{"formula": "SiH3N(CH3)2 adsorbed on the N(CH3)2-precovered (3.5 nm⁻²), Ni/Si-terminated NiSi(111) surface", "case": "surface cell area 1.16 nm²", "xc": "RPBE//rev-vdW-DF2", "remark": "the same calculation in rev-vdW-DF2 missed its lab check on clean surfaces; an adsorbed state may be short-lived; it may split as it lands; it binds differently on the clean surface", "change in E_ads with respect to the pristine surface (positive = less strongly bound) [eV]": 0.56}
{"formula": "Pca2₁ Hf0.5Zr0.5O2 with Y on 6.25% and W on 3.12% of the cation sites", "case": "zero stress, one Zr15Hf14Y2WO64 special quasirandom structure (SQS)", "xc": "HSE06 hybrid DFT", "remark": "not checked against measurements", "K_VRH [GPa]": 199, "Hill shear modulus, GH [GPa]": 107}
{"formula": "Ge(111), with one H on each top Ge atom", "case": "etch step (*Ge)GeCl3 → *GeCl + GeCl2(g) (GeCl2 leaving), 1.25 nm² cell", "xc": "r2SCAN+rVV10", "remark": "its k-points omit Γ, so the gap may be too wide", "calculated band gap of the thin slab before the reaction step, including surface states [eV]": 1.49, "calculated HOMO–LUMO gap of the thin slab after the step (including surface states, any gaseous product removed) [eV]": 1.49}
{"formula": "zinc-blende ZnSe", "case": "Cu_{Zn} center, overall spin moment 1 μB when the defect charge is 0, 0 μB when it is -1", "xc": "HSE06 hybrid DFT", "remark": "such energies were too low in their lab check", "vertical transition energy for radiative electron capture, initial charge state 0 [eV]": 1.57, "vertical optical ionization energy, electron to the conduction band, initial charge state -1 [eV]": 1.97, "vertical optical emission energy, defect to valence band, charge -1 before capture [eV]": 0.45, "vertical excitation energy from the VBM to the defect level, initial charge state 0 [eV]": 0.85}
{"formula": "the reaction Ru(CH2CHCHCH2)(PhEt)* → Ru(cyclo[C(CHCH3)CHCHCHCHCH])(CH2CHCHCH2)* + H* on Ru(0001) precovered with 1.3 PhEt per nm²", "case": "1.59 nm² cell, PhEt: ethylbenzene", "xc": "harmonic transition-state theory on RPBE//rev-vdW-DF2", "remark": "an adsorbate's ring lies on the surface, and has nearly left its metal; may be too fast, as any rise to the separated fragments isn't counted; the reactant is unbound in this method, so this means little", "base-10 logarithm of the forward reaction rate constant in s⁻¹ at 200 °C": 6.1}
{"formula": "zinc-blende GaP", "sg": "F-43m", "case": "Si on Ga's site next to a vacancy of Ga, charge 0, Cs symmetry", "xc": "HSE06 at r2SCAN's lattice", "remark": "the ground state's spin is unsure", "average distance between the defect Si and its 4 neighbouring P atoms in a supercell of 64 lattice sites sampled at a single k-point [angstrom]": 2.281}
{"formula": "baddeleyite-type HfO2", "case": "Zr_{Hf}–Al_{Hf}, charge 0, spin 1/2, about C1 symmetry, nucleus: O with 3 Hf at 2.04 to 2.17 Å, 2.74 Å from the atom with the most spin", "xc": "PBEsol on HSE06 geometries", "remark": "a lower, rearranged state exists", "¹⁷O A_iso [MHz]": -6.42, "axial component of the ¹⁷O hyperfine tensor, (A∥ − A_iso)/2 [MHz]": -10.7, "¹⁷O quadrupole coupling constant [MHz]": 1.01, "Voronoi atomic spin population ρ [electrons]": 0.067}
{"formula": "trivalent Si center back-bonded to two Si atoms and one O atom near the Si(001)/HfO2 interface", "case": "0.6 Å into the Si from interface 2, the lower (001) face of Si against HfO2, total charge -1, reaction: Si-H + H in a bond of the channel → bare Si + H2", "xc": "HSE06 hybrid DFT", "remark": "one path at one site in one model; the bonds that change differ from those named; an end point may not be fully relaxed; the path dips below its end; the reactants have a lower arrangement; this method missed its lab check", "reaction energy [eV]": 0.32}
{"formula": "aqueous intermediate for Si-C bond scission in the low-k SiCOH cluster model Si(OH)3-CH3 by OH⁻", "case": "2 further explicit waters, etchant at 1 mol/L, associative path; at this point: adduct", "xc": "ωB97M-V/SMD//B3LYP-D4", "Si-C Wiberg bond order (bond to the leaving group)": 0.73, "intrinsic atomic orbital (IAO) charge on the Si center [e]": 1.78, "IAO-derived partial atomic charge on the C being displaced [e]": -0.93}
{"formula": "ABC thermal ALD process for Ir on Ir(100) (A = Ir(C2H4)2(acac), B = O3, C = H2)", "case": "doses: 10 Pa for 2 s then 100 Pa for 10 s then 100 Pa for 10 s, with 5 s purges, acac: acetylacetonate", "xc": "a mean-field microkinetic model on optB88-vdW//rev-vdW-DF2 (worse than guessing on published processes)", "remark": "this model missed its lab check; the precursor already loosens a ligand as it lands; the model has no sink for the precursor's carbon, so any that stays limits growth; etching; that may be false, as this functional puts deposition too far uphill; the outcome rests on a by-product's vapour pressure, which is very unsure; etching may be this functional's error", "net Ir loading per cycle at T = 400 °C [atoms/nm²]": -0.52}
{"formula": "a-InGaZnO (In:Ga:Zn = 1:3:6)", "case": "O atom (bonded to 1 Ga and 3 Zn at 1.87 to 2.05 Å), pristine, quenched model 8", "xc": "LAK on r2SCAN geometries", "remark": "such values missed their lab check; a learned potential made the glass", "¹⁷O quadrupolar coupling constant C_Q [MHz]": 2.28}
{"formula": "Mo", "sg": "Im-3m", "case": "randomly placed I atoms on Mo sites, 3.0 per 100 lattice sites", "xc": "r2SCAN on PBEsol geometries", "DOS at EF [states/(eV atom)]": 0.56}